First-principles data

compound; space group; case; functional; density of states within about 0.4 eV of the Fermi level [states/eV per atom]
ZrHfCN; P4/mmm; neutral N vacancy (V_N), 32-atom supercell; GGA-PBEsol; 0.231